{"compound": "B4 Ti1 W2", "space_group": "No. 71", "system": "element: B", "method": "r2SCAN, initial state alone", "mean initial-state B 1s core-level binding energy [eV]": 188.44, "range of initial-state B 1s binding energies across sites [eV]": 0.38}